DFT results

compound & symmetry & system & method & remark & ionization energy [eV] \\
\hline
hexagonal NiO$_{2}$ & P6$_{3}$mc, no. 186 & 2D slab, thickness of 4 layers & HSE06+D3 & - & 9.60 \\
MnSn$_{2}$O$_{2}$Cl$_{2}$ & - & 2D slab & r²SCAN & - & 5.40 \\
orthorhombic CaO$_{4}$Cl$_{2}$ & Ccce, no. 68 & 2D slab, thickness of 2 layers & HSE06+D3 & - & 5.65 \\
orthorhombic ordered HgSe$_{0.5}$Te$_{0.5}$ & Pmn2$_{1}$, no. 31 & (110) slab, 12.0 Å thick film & HSE & doubtful: the cells may differ in a second way, such as a distortion that only some of them made, so their differences needn't come from the stated change & 5.87 \\
orthorhombic Sn$_{2}$Se$_{3}$ & Pnma, no. 62 & (010) slab, 8.0 Å thick film & HSE03 & doubtful: the cells may differ in a second way, such as a distortion that only some of them made, so their differences needn't come from the stated change & 5.97 \\
monoclinic ordered Ga$_{0.75}$Al$_{0.25}$N & Cm, no. 8 & (010) slab, 7.9 Å thick film & r²SCAN & - & 5.94 \\
monoclinic Hf$_{3}$S$_{2}$SeTe$_{3}$ & Cm, no. 8 & 2D slab, 1 monolayer & HSE06+D3(BJ) & doubtful & 5.01 \\
Cd3ZnS3Te & P3m1 & (11-20) surface, 4.1 Å film & r²SCAN & - & 6.24 \\